compound, system, theory, remark, magnetic moment [μB per atom]
orthorhombic CuGeO3, "2D form, 1-layer", HSE12, not the ground state, 0.2